Task: estimate the DFT (LDA) result for moschelite (HgI) in I4/mmm (+0.75% uniaxial strain along [100]).
Answer: strain-induced change in total energy 0.022 meV/atom and axial stress under uniaxial loading (tensile positive) 0.036 GPa

Q: What does EAM (force field) give for Fe5Co3 in Im-3m (under biaxial strain of -3% in the (111) plane)?
A: The strain-induced change in total energy is 27.11 meV/atom and the ⟨σ∥⟩ (tension positive) is -13.15 GPa.

Task: estimate the PET-OMAD-S (machine-learned potential) result for ordered Sc0.6In0.2Ga0.2N in I4mm.
Answer: minimum optical phonon frequency ω_min at the Γ point (imaginary modes negative) -47.84 cm-1

Task: estimate the PET-OMAD-S (machine-learned potential) result for ordered HgAg2Cl2.5Br0.5 in P3m1.
Answer: minimum optical phonon frequency ω_min at the Γ point (imaginary modes negative) -34.95 cm-1